At the r2SCAN level, P-doped 4H-SiC (P6₃mc, 0.781% of C sites substituted, 3.8×10²⁰ cm⁻³) (uncharged dopants in a regular array, each on a quasi-cubic site next to 4 silicon atoms, r2SCAN lattice as before doping, 3m symmetry at the dopant, SOC ignored) (remark: not checked against measurements; another form is close in energy, and other methods may prefer it) shows a Fermi level above the conduction band edge (undoped host with as many electrons in jellium) of 0.212 eV.
At the transition-state theory on optB88-vdW//r2SCAN+rVV10 level, the reaction [O]* + MoO2Cl2 → Cl* + [O]MoO2Cl* at a full inhibitor layer of pivalic acid (bound by tBuCOOH → C5H9O* + O* + ½ H2; 2.6 per nm²) on bare Mo(110) (1.54 nm² cell, gas at 10 Pa) (remark: not checked against measurements; from a constrained structure, not a true saddle; the product can fall back, so it assumes a further step that takes 1 s; the top may be a constrained point on the way into the layer; with estimated vibrations) shows a log10 of the net rate per site in s⁻¹, ignoring competing reactions (250 °C) of -4.2, a log10 of the net rate per site in s⁻¹, ignoring competing reactions (400 °C) of -6.4 and a log10 of the net rate per site in s⁻¹, ignoring competing reactions (550 °C) of -7.8.
According to HSE06 on r2SCAN geometries, an O atom (bonded to 1 In and 2 Zn; 2.26 Å from the defect) at an O vacancy holding two H (charge +2; as one H on metal and a hydroxyl; the missing O was bonded to 4 In; nearest metals In at 1.9 Å, In at 2.2 Å, In at 2.3 Å, In at 2.3 Å and Zn at 3.5 Å) in a-In-Zn-O (cation ratio In:Zn = 1:1) (remark: such values missed their lab check; a learned potential made the glass) has a quadrupole coupling C_Q of ¹⁷O of 4.06 MHz.
At the LDA on r2SCAN geometries level, slip by 1/2[1-11] on (110) in MoSi2 (I4/mmm) (between atomic planes 2.33 Å apart, under 3% tensile strain along the plane's normal, counting the work against that constant stress) (remark: not checked against measurements) shows a unstable stacking fault energy (also relaxed sideways) of 1897 mJ/m².
According to rev-vdW-DF2 with HSE06 band edges, Ta_Be in wurtzite beryllia (P6₃mc, hexagonal) (each chemical potential set to the energy per atom of the pure element) (remark: not converged with the cell's size; not checked against measurements) has a formation energy with Fermi level in mid gap of 8.43 eV and a most stable charge with Fermi level in mid gap of 1 e.
At the r2SCAN+rVV10 level, the reaction Si-O + HF → Si-F + H-O of one molecule with one Si-O bond in amorphous SiO_x network with stoichiometry x = 1.75 (represented by Si₄₀O₇₀) (attack at the Si of one SiO4 unit, 1.63 Å bond picked for low final-state energy, leaving O shared by 2 Si with a bridging angle of 139°) (remark: not checked against measurements; the glass is a bond-switching model) shows an energy of the molecule beside the bond before it reacts (relative to the free gas and the empty glass) of -0.47 eV.
According to r2SCAN+rVV10//rev-vdW-DF2, the reaction cyclo[CH(SiH2)CHCHCHCH]* → cyclo[CH(SiH)CHCHCHCH]* + H* on Si-terminated ZrSi2(021) (axes c < a < b) (remark: the same calculation in rev-vdW-DF2 missed its lab check) has an activation barrier from the adsorbed reactant of 0.61 eV.
According to B3LYP-D4/C-PCM, the reaction Si(OH)₃-SiH₃ + F⁻ (Si-Si cleavage, aqueous, Si cluster model) (associative pathway, 6 additional explicit waters, etchant concentration 1 mol/L) (remark: this method missed its lab check) has a Gibbs energy rise at 25 °C (between the two points that set ωB97M-V's barrier) of 61.2 kJ/mol.
According to ωB97M-V//ωB97X-D3(BJ), the gas-phase dissociation SnMe2F → SnMeF + CH3 (remark: not checked against measurements) has a bond dissociation energy at 0 K of 1.31 eV.
According to ωB97M-V//ωB97X-D3(BJ), an intermediate in the gas-phase exchange of ligands between B(CH₃)₃ and AlH₃ to give BH(CH₃)₂ and AlH₂(CH₃) (spin singlet, original and newly formed bonds coexisting) (remark: not checked against measurements) has an enthalpy at 298 K relative to the separated reactants of -69.2 kJ/mol.
At the optB88-vdW//rev-vdW-DF2 level, the reaction Rh(EtCp)(cod)(g) + 67/2 N2O(g) → Rh(s) + 15 CO2(g) + 7 H2(g) + 67/2 N2(g) + 7/2 H2O(g) (cod: 1,5-cyclooctadiene) (remark: this method missed its lab check, putting depositions too far uphill) shows an electronic reaction energy of -78.94 eV, a reaction free energy with each gas at 1 bar (200 °C) of -98.68 eV, a reaction free energy with each gas at 1 bar (300 °C) of -102.21 eV and a reaction free energy with each gas at 1 bar (400 °C) of -105.82 eV.
At the CCSD(T)//ωB97X-D3(BJ) level, the gas-phase ion-pair formation e⁻ + SiHF → SiF⁺ + H⁻ + e⁻ (remark: not checked against measurements) shows a thermochemical threshold energy at 0 K of 9.80 eV.